HSE06 predicts that orthorhombic Sn2Ge3C (#44) has a ΔH_f of 0.47 eV per atom.

HSE06 predicts that orthorhombic InGa3PSb3 (#25) has a ΔH_f of -0.23 eV per atom.